Simulation summary

YNi4Si in Cmmm
functional: DFT-r2SCAN
magnetic moment: 0.0 μB/atom

LaRh2Be2 in I4/mmm
functional: DFT-r2SCAN
formation energy: -0.5 eV/atom

ordered ZrI0.5Br0.5Cl in P-1
functional: DFT-HSE06
calculated band gap: 0.7 eV

CsCoFeSe3 in Ama2
functional: r2SCAN linear response, mean field
mean-field Néel temperature by linear response: 1457 K

AgSc2AsTe2 in P-3m1
functional: DFT-r2SCAN
density: 5.95 g/cm³
energy above competing phases: 66 meV/atom
cohesive energy: 4.14 eV/atom
states at Fermi level: 0.11 per eV per atom

LuYFe3Co in P6_3mc
functional: DFT-r2SCAN
formation energy: -0.1 eV/atom

LaPtAu in F-43m
functional: DFT-r2SCAN
volume: 28 Å³/atom

Mn3Rh4Sb3 in P-3m1, pair: Mn Sb
functional: PET-OMATPES, in a cluster expansion on structures that the potential relaxed and DFT didn't
share of antisites at 1000 K by a learned potential's cluster expansion: 0.0 %
ordering energy by a learned potential's cluster expansion: 166 meV per atom